Calculated properties

1. Te-doped InGaZnO$_4$ (R3m, 11.1% of Ga sites substituted, 1.4×10²¹ cm⁻³), crystalline, Ga and Zn in distinct layers, ordered neutral dopants, lattice constants fixed at pristine r2SCAN values, dopant site symmetry m, SOC neglected: r²SCAN (remark: not checked against measurements; another form is close in energy, and other methods may prefer it) theoretical band center of the lowest spin-majority impurity band in the band gap, measured from the valence band maximum 0.24 eV, theoretical E$_{min}$(IB, majority spin) − E$_{VBM}$ for the lowest in-gap impurity band 0.01 eV, theoretical majority-spin lowest impurity band in the gap, top above the valence band maximum 0.30 eV, fractional occupation of the lowest-energy majority-spin impurity band in the gap 100 %, share on Te of the lowest majority-spin impurity band in the gap 19 %, percentage of the lowest majority-spin in-gap impurity band on the neighbors of Te 50 %
2. C2/m β-Ga$_2$O$_3$ with 8.33% Re-for-Ga substitution (3.2×10²¹ dopants per cm³), periodically repeated neutral dopants, site with 6 O neighbors, r2SCAN lattice constants of the pristine host, no SOC: HSE06 on r2SCAN geometries (remark: not checked against measurements) theoretical band center of the lowest spin-majority impurity band in the band gap, measured from the valence band maximum 2.88 eV, theoretical E$_{min}$(IB, majority spin) − E$_{VBM}$ for the lowest in-gap impurity band 2.71 eV, theoretical majority-spin lowest impurity band in the gap, top above the valence band maximum 3.03 eV, fractional occupation of the lowest-energy majority-spin impurity band in the gap 100 %, share on Re of the lowest majority-spin impurity band in the gap 76 %, percentage of the lowest majority-spin in-gap impurity band on the neighbors of Re 16 %